DFT results

alpha-quartz silicon dioxide, Fe$_{i}$ center, net magnetization 4 μB (q = 0), 3 μB (q = -1) / DD-r²SCAN (remark: the carrier changes its orbital on the way; one vibration describes it poorly; such barriers missed their lab check, and real ones can be far lower) / Marcus electron-capture barrier, q = 0: 0.03 eV
silicon, Se$_{Si}$ center, net magnetization 1 μB (q = +1), 0 μB (q = 0) / r²SCAN (remark: such barriers missed their lab check, and real ones can be far lower) / Marcus electron-capture barrier, q = +1: 0.52 eV
4H-silicon carbide, Rh$_{i}$ center, net magnetization 1 μB (q = 0), 0 μB (q = -1) / DD-r²SCAN (remark: other motions may carry the capture; the carrier changes its orbital on the way; such barriers missed their lab check, and real ones can be far lower) / Marcus electron-capture barrier, q = 0: 0.33 eV
monoclinic hafnium dioxide, P$_{O}$ center, O site type: 3 × Hf at mean 2.08 Å, spin polarization 0 μB at q = +3 and 1 μB at q = +2, metastable minimum used for q = +3 / HISS (remark: it has rearranged away from the named sites; one charge is never the lowest (negative U); one vibration describes it poorly; other motions may carry the capture; the host also self-traps holes; such barriers missed their lab check, and real ones can be far lower) / non-radiative hole-capture barrier by Marcus theory, starting from charge state +2: 0.37 eV
beta-silicon nitride (P6$_{3}$/m, No. 176), Re$_{Si}$ center, spin state with total moment 0 μB for defect charge -1 and 1 μB for defect charge -2, metastable form of the defect at charge -2 / r²SCAN (remark: one charge is never the lowest (negative U); the carrier changes its orbital on the way; such barriers missed their lab check, and real ones can be far lower) / Marcus electron-capture barrier, q = -1: 0.01 eV
monoclinic IGZO (P2/m, No. 10), Au$_{Ga}$ center, ordered cations, spin moment of 1 μB in the +1 charge state and 0 μB in the 0 charge state / r²SCAN (remark: from an extrapolated curve; such barriers missed their lab check, and real ones can be far lower) / Marcus electron-capture barrier, q = +1: 0.58 eV / non-radiative hole-capture barrier by Marcus theory, starting from charge state 0: 0.14 eV
gallium(III) arsenide, Si$_{Ga}$-V$_{As}$ pair, net magnetization 1 μB (q = +1), 0 μB (q = 0) / HISS (remark: one charge is never the lowest (negative U); such barriers missed their lab check, and real ones can be far lower) / Marcus electron-capture barrier, q = +1: 0.49 eV / non-radiative hole-capture barrier by Marcus theory, starting from charge state 0: 0.02 eV
baddeleyite (zirconium oxide), Ru$_{Zr}$ center, net magnetization 0 μB (q = -2), 1 μB (q = -3) / DD-r²SCAN (remark: a lower electronic state was found; one charge is never the lowest (negative U); one vibration describes it poorly; the host also self-traps holes; from an extrapolated curve; such barriers missed their lab check, and real ones can be far lower) / non-radiative hole-capture barrier by Marcus theory, starting from charge state -3: 1.03 eV
beta-gallia, Te$_{O}$ center, O site with 3 Ga ligands, mean bond length 1.91 Å, net spin moment 1 μB when the charge is +1 and 0 μB when it is 0 / HSE06 (remark: one charge is never the lowest (negative U); the host also self-traps holes; such barriers missed their lab check, and real ones can be far lower) / non-radiative hole-capture barrier by Marcus theory, starting from charge state 0: 0.29 eV
α-aluminium oxide, V$_{Al}$ center, spin state with total moment 2 μB for defect charge -1 and 1 μB for defect charge -2, metastable form of the defect at charge -1 / HISS (remark: such barriers missed their lab check, and real ones can be far lower) / non-radiative hole-capture barrier by Marcus theory, starting from charge state -2: 0.04 eV
bixbyite indium sesquioxide, Bi$_{In}$ center, In site type: 6 × O at mean 2.19 Å, spin polarization 0 μB at q = +2 and 1 μB at q = +1, metastable minimum used for q = +2 / HISS (remark: the host also self-traps holes; from an extrapolated curve; such barriers missed their lab check, and real ones can be far lower) / non-radiative hole-capture barrier by Marcus theory, starting from charge state +1: 0.27 eV
gallium(III) nitride, Zn$_{Ga}$ center, net magnetization 1 μB (q = 0), 0 μB (q = -1) / HISS (remark: from an extrapolated curve; such barriers missed their lab check, and real ones can be far lower) / Marcus electron-capture barrier, q = 0: 2.22 eV / classical h⁺ capture barrier (CCD curve crossing, q$_{initial}$ = -1): 0.00 eV / non-radiative hole-capture barrier by Marcus theory, starting from charge state -1: 0.01 eV